First-principles data

[HSE06 (relaxed in HSE06)] interstitial H in amorphous In-W oxide (In:W = 14:1) (remark: a learned potential made the glass; the activation energy is too high, to judge by measurements on In-Ga-Zn oxides): spread (σ) between samples of the long-range migration energy barrier from the most stable site, charge +1 = 0.17 eV
[HISS] interstitial H in amorphous In-W oxide (In:W = 5:1) (remark: a learned potential made the glass; the activation energy is too high, to judge by measurements on In-Ga-Zn oxides): spread (σ) between samples of the long-range migration energy barrier from the most stable site, charge +1 = 0.23 eV